Calculated properties

Q: What does r2SCAN give for an O vacancy with added N near the interface of amorphous Al2O3 on amorphous InGa3Zn2O8 (5.2 Å into the amorphous Al2O3 from interface 1) (remark: one site in one model; one charge is only metastable; the defect moves or rebonds away from this site; includes a wider rearrangement of the stack; the same calculation in HSE06 missed its lab check)?
A: The transition level above valence band of amorphous InGa3Zn2O8 (+5/+4) is 0.17 eV and the transition level above valence band of amorphous InGa3Zn2O8 (+5/+3) is 0.26 eV.

Task: estimate the HISS result for Ga on Hf's site near the interface of amorphous HfO2 on amorphous InGa3Zn2O8 (6.1 Å into the amorphous HfO2 from interface 1, at a site bonded to 7 O) (remark: one site in one model; a metastable level in HSE06; the same calculation in HSE06 missed its lab check).
Answer: transition level above valence band of amorphous InGa3Zn2O8 (0/-1) 2.08 eV